amorphous oxide of Ga and Zn in the atomic ratio 2:1, Zn atom (bonded to 3 O and 1 H; to 4 O without the defect; 1.67 Å from the defect) at interstitial H (charge -1; as H on metal; nearest metals Zn at 1.6 Å, Zn at 1.7 Å, Zn at 2.8 Å, Ga at 3.0 Å and Zn at 3.1 Å); LAK on r2SCAN geometries (remark: such values missed their lab check; a learned potential made the glass; usually not the lowest form at this charge; the sign means little, as η is near 1); ⁶⁷Zn quadrupolar coupling constant C_Q: -19.3 MHz
second transition state in the aqueous cleavage of the Si-Si bond of SiH2-Si on an edge of a ten-atom cage cut from silicon and capped with H, as on a (100) face (a cluster model of silicon) by NH2O⁻, 3 further explicit waters, etchant at 1 mol/L, associative path; at this point: Si-Si breaks; ωB97M-V/SMD//B3LYP-D4; IAO partial charge of the central Si: 0.85 e; IAO partial charge of the leaving silicon atom: -0.41 e
amorphous In-Zn oxide (In:Zn = 1:1), Zn atom (bonded to 4 O; 2.85 Å from the defect) at an O vacancy with one H 2.3 Å away (charge -1; as H on metal; the missing O was bonded to 1 In and 3 Zn; the metals nearest to the vacant site are In at 1.9 Å, Zn at 2.0 Å, Zn at 2.2 Å, Zn at 2.2 Å and In at 3.0 Å); r²SCAN (remark: not checked against measurements; a learned potential made the glass; it may ionize in a larger cell; metals trap two of the electrons, and in HSE06 such forms are almost never as stable as charge +1; without the cell's charged background, about 0.2 eV higher per unit of positive charge; with the core hole its sign may differ); initial-state ΔBE(Zn 1s) vs. the Zn mean in the defect-free film: 0.09 eV; initial-state chemical shift of the Zn 1s XPS binding energy from the same atom's defect-free value: 0.00 eV
wurtzite aluminum nitride in P63mc, hexagonal, point defect Sn_Al, charge 0, spin 1/2, about Cs symmetry, nucleus: Al with 4 N at 1.89 to 1.90 Å, 5.22 Å from the atom with the most spin; r2SCAN on HSE06 geometries (remark: this charge is never the stable one); ²⁷Al CQ: 1.80 MHz; spin density integrated over the atom's Voronoi cell: 0.003 electrons
amorphous oxide of In and Ga in the atomic ratio 1:2, O atom (bonded to 2 In and 2 Ga at 1.82 to 2.29 Å), defect-free, quenched sample 6; LAK on r2SCAN geometries (remark: such values missed their lab check; a learned potential made the glass); ¹⁷O C_Q: -2.23 MHz
dissociation of adsorbed HCHO into adsorbed HCO and H on PF3-precovered Rh(111) (3.0 PF3 per nm²), 1.01 nm² cell; harmonic transition-state theory on RPBE//rev-vdW-DF2; log10 k_fwd (s⁻¹) at 200 °C: 12.3; log10 k_fwd (s⁻¹) at 300 °C: 12.4; log10 k_fwd (s⁻¹) at 400 °C: 12.6; lg(k_rev/s⁻¹) at 300 °C, site-normalised, unit coverages: 7.3
scission of surface-bound CH3OH into surface-bound CH3 and OH on Ru(0001) predosed with O to 5.9 atoms/nm², 1.02 nm² cell; harmonic transition-state theory on optB88-vdW//rev-vdW-DF2 (remark: the same calculation in rev-vdW-DF2 missed its lab check on clean surfaces' barriers); log10 k_fwd (s⁻¹) at 200 °C: -6.2; log10 k_fwd (s⁻¹) at 300 °C: -2.8; log10 k_fwd (s⁻¹) at 400 °C: -0.4; lg(k_rev/s⁻¹) at 300 °C, site-normalised, unit coverages: -2.0; log10(reaction probability per collision from the gas) at 300 °C, site blocking by the layer ignored: -10.5
gas-phase dissociative electron attachment e⁻ + As(NH2)(NHtBu)2 → As(NHtBu)2⁻ + NH2; PBE0-D3(BJ)//ωB97X-D3(BJ) (remark: not checked against measurements); thermochemical threshold at 0 K: 2.08 eV
iron monoaluminide (FeAl) in Pm-3m, cubic, in shear on (110) along [001], other stresses relaxed; PBEsol; shear component of the Cauchy stress at an imposed shear strain of 1.4%: 2.22 GPa; shear component of the Cauchy stress at an imposed shear strain of 3.5%: 5.49 GPa; shear component of the Cauchy stress at an imposed shear strain of 7%: 10.6 GPa; shear component of the Cauchy stress at an imposed shear strain of 10.5%: 15.1 GPa; shear component of the Cauchy stress at an imposed shear strain of 14%: 18.6 GPa
(0001) face of beta-Si3N4 with surface densities of 6.0 nm⁻² F and 6.0 nm⁻² NH, Ta atom (bonded to 5 Cl, and to F of the surface) of intact adsorbed TaCl5, coverage 0.67 per nm²; PBEsol ΔSCF on r2SCAN+rVV10 geometries (remark: its lab check passed, but had no case like this; its calibration, in a metal, may not carry over; less sure, as electrons probably drifted into a level that the hole pulls down; less sure for a transition metal in a compound); Ta 4f7/2 binding energy (referenced to the vacuum level of the adsorbate-free surface, calibrated to one measured line): 32.15 eV
amorphous oxide of Ga and Zn in the atomic ratio 1:1, O atom (of a hydroxyl; neighbours Zn at 1.96 Å (which has 4 O), Ga at 2.11 Å (5 O), Zn at 2.27 Å (5 O); H at 0.974 Å; 0.97 Å from the defect) at interstitial H (charge -1; as a hydroxyl; nearest metals Zn at 2.4 Å, Zn at 2.5 Å, Ga at 2.6 Å, Ga at 2.8 Å and Zn at 3.0 Å); HSE06 ΔSCF on r2SCAN geometries (remark: a learned potential made the glass; metals trap two of the electrons; includes a lasting rearrangement of the glass; without the cell's charged background, about 0.2 eV higher per unit of positive charge); O 1s XPS binding energy shift vs. the mean over O atoms in the defect-free film: 0.55 eV
aqueous oxidation of the Si-H bond of Si-H at a corner of a ten-atom cage cut from silicon and capped with H, as on a (111) face (a cluster model of silicon) by H2O2 with HF, 3 further explicit waters, etchant at 1 mol/L, its parts already together, one-step oxidation; LC-ωPBE-D3(BJ)/SMD//B3LYP-D4 (remark: this method missed its lab check); Gibbs free energy of the reactant complex relative to the separated reactants at 25 °C: 24.2 kJ/mol; ΔG‡ vs separated reactants (Si–O and H–O formation, Si–H and O–O cleavage, transfer of 4 H, 25 °C): 166.7 kJ/mol; Gibbs free energy of the product complex relative to the separated reactants at 25 °C: -386.6 kJ/mol
bare InP(110), As atom (bonded to 3 H, and to In of the surface) of intact adsorbed AsH3, coverage 0.68 per nm²; r2SCAN on r2SCAN+rVV10 geometries; atoms-in-molecules (AIM) charge on As in the ground state: 0.68 e; As Bader charge (core-hole state, incl. hole charge): 0.46 e; Bader electrons gained by the adsorbate upon core-hole creation (overestimates the charge transfer): 0.31
(111) face of bare iridium, ordered monolayer of the phosphonic acid C7H9O3P (R-PO(OH)2 → RPO3H* + ½ H2, R = benzyl), 5.24 molecules per nm², 2 per cell; BEEF-vdW on rev-vdW-DF2 geometries (remark: this kind of calculation missed its lab check; such changes were mostly too negative); work function difference (coated minus uncoated): -2.14 eV
amorphous multicomponent oxide with In, Ga and Zn cations in a mole ratio of 1:2:1, O atom (bonded to 1 In, 2 Ga and 1 Zn; 2.86 Å from the defect) at an O vacancy holding two H (charge 0; as two H on metals; the missing O was bonded to 1 In, 1 Ga and 1 Zn; nearest metals Zn at 1.8 Å, Ga at 2.1 Å, In at 2.6 Å, Ga at 3.1 Å and Ga at 3.2 Å); LAK on r2SCAN geometries (remark: such values missed their lab check; a learned potential made the glass); ¹⁷O C_Q: 2.52 MHz
Ti2AlN in P63/mmc, hexagonal, point defect Hf_Ti; r²SCAN; Hf Bader charge: 1.40 e; Hf magnetic moment: 0 μB; defect relaxation volume: 5.5 Å3; shortest Hf-N interatomic distance: 2.16 angstrom